{"compound": "spinel Ni₃Se₄", "method": "OFR2", "near-Fermi-level density of states (DOS, window half-width ≈ 0.4 eV) [states/eV per atom]": 0.639}